DFT results

With PBE0, we obtain for Pb2ZrTiO6 in P4mm a formation enthalpy of -2.5 eV atom⁻¹. Calculations on the (001) surface of Sc₂GeS₄ in Pnma with r2SCAN yield a surface energy γ of 0.5 J/m2.